DFT results

At the r2SCAN+rVV10 level, WCl5 adsorbed on fluorinated β-Ga2O3(010), with 2.9 terminal F and 8.7 bridging F per nm² (coverage 0.73 per nm², intact) (remark: the surface is metastable, as it has a lower form; at best metastable, as a reacted form is lower in r2SCAN+rVV10; a bond of the surface opens) shows a Bader charge on the adsorbate (net, positive for electron loss) of -0.11 e, a ΔE_vac on adsorption of 0.28 eV and an adsorbate magnetic moment, Hirshfeld spin analysis, magnitude of 1.00 μ_B.
According to ωB97X-D3(BJ), the reactant complex of the gas-phase oxidative addition Cu(acac) + NH3 → CuH(acac)(NH2) (singlet; acac: acetylacetonate) has a S − S(separated reactants) at 298 K and 1 bar of -127.1 J/(mol K) and a net charge of the first reactant fragment from Hirshfeld population analysis of -0.19 e.
At the optB88-vdW//rev-vdW-DF2 level, CH2 on Ru(0001) with 1.3 cod nm⁻² preadsorbed (1.59 nm² cell, cod: 1,5-cyclooctadiene) (remark: the same calculation in rev-vdW-DF2 missed its lab check on clean surfaces) shows a formation energy w.r.t. CH4(g) + H2(g) of 0.55 eV.
According to HSE, interstitial hydrogen in amorphous aluminum tin zinc oxide (Al:Sn:Zn = 1:2:4) (mean value over the sites) (remark: a learned potential made the glass; not checked against measurements) has a lowest single-hop barrier, charge +1, proton hopping to another O of 0.63 eV.
According to harmonic transition-state theory on rev-vdW-DF2, SiF4* → SiF3* + F* on Si-terminated IrSi(011) (b < a < c) with 5.1 Cl nm⁻² preadsorbed (surface cell area 1.57 nm²) (remark: this method missed its lab check on clean surfaces' barriers; the layer rearranges into a higher form than its reference, and a lower one may exist) has a lg(k_fwd/s⁻¹) at 200 °C of -3.2, a lg(k_fwd/s⁻¹) at 300 °C of -0.7, a lg(k_fwd/s⁻¹) at 400 °C of 1.1, a log10 of the backward rate constant in site⁻¹ s⁻¹ at 300 °C and unit coverages of 1.4 and a log₁₀ of the reaction probability per gas-surface collision at 300 °C, without blocking by the layer of -14.4.
At the r2SCAN+rVV10//rev-vdW-DF2 level, the decomposition of surface-bound CH4 to surface-bound CH3 and H on Si-terminated CoSi2(111) bearing a CH3 precoverage of 5.4 per nm² (surface cell area 1.12 nm²) (remark: the same calculation in rev-vdW-DF2 missed its lab check on clean surfaces' barriers; the surface itself rearranges) shows a forward activation barrier from the adsorbed reactant of 1.31 eV, an apparent activation energy relative to the gas-phase reactant of 1.15 eV and a transition-state destabilization relative to the clean surface, both energies referenced to the gas (positive = less stable) of 0.14 eV.
According to HSE, tetragonal (P42/nmc) ZrO2:N,Cl with anion-site concentrations of 3.12% N and 3.12% Cl (Zr32O60N2Cl2 periodic cell, no epitaxial constraint, relaxed lattice) (remark: not checked against measurements; the tetragonal cell is distorted, and is tetragonal only on average) has an average high-frequency dielectric constant ε∞ of 4.78.
According to HSE, K on Al's site in wurtzite AlN in P63mc (charge +1, spin 3/2, about C3v symmetry, nucleus: K with 5 N at 2.33 to 2.92 Å, part of the defect, 2.33 Å from the atom with the most spin) (remark: a state with opposed spins is lower; the ground state is unsure; the isotropic part lacks core polarization) has a potassium-39 hyperfine principal value, smallest by magnitude of 18.1 MHz, a ³⁹K hyperfine tensor eigenvalue middle in magnitude of 23.2 MHz and a largest-magnitude principal value of the ³⁹K hyperfine tensor of 23.2 MHz.
At the rev-vdW-DF2 level, the band of the bend of OH bonded to Al and Hf (one mode per cell) at the reacting site after the step Hf-O-H* + AlMe3 → Hf-O-AlMe2* + CH4 (earlier: HfCl4 binds at O-H and loses Cl as HCl, then H2O replaces the grafted group's Cl with OH, releasing HCl (three times)) on (101)-oriented alpha-cristobalite SiO2 with 4.9 Q3 Si-OH surface sites per nm² (cell area 1.6 nm²) (remark: not checked against measurements; the product may have lower forms) shows an IR band intensity per simulation cell (electric field along the surface normal) of 110 km/mol.
According to ωB97M-V/SMD//B3LYP-D4, the first transition state in the aqueous cleavage of the Si-C bond of Si(OH)F2-CH3 (a cluster model of a low-k organosilicate) by HF with H3O⁺ (3 further explicit waters, etchant at 1 mol/L, its parts already together, associative path; at this point: Si-F forms and H transfer) has a WBI(Si–C_leaving) of 0.82, an IAO partial charge of the central Si of 1.93 e, a q_IAO(leaving C) of -0.94 e and a forming-bond Si–F Wiberg index of 0.20.
At the one-shot HSE06 on r2SCAN+rVV10 orbitals and geometries level, a free-standing (111) slab of cubic (Fm-3m) ZrO2 with 5 cation layers (adsorbate density 1 HF/45 Å² on each face) (remark: not checked against measurements; the film left that phase as it relaxed, and what it became depends on the search; the bare film was held to its symmetry) shows an adsorption energy per HF relative to the bare film (negative if favorable) of -2.474 eV.
According to ωB97M-V/SMD//B3LYP-D4, the OH⁻ cleavage TS of the Zr-O bond of the ZrO2 cluster model Zr(OH)3-OZr(OH)3 in aqueous solution (no further explicit waters, etchant at 1 mol/L, hydrolysis; at this point: Zr-O breaks) has a WBI(Zr–O_leaving) of 0.07, an IAO partial charge of the central Zr of 1.79 e and a q_IAO(leaving O) of -0.92 e.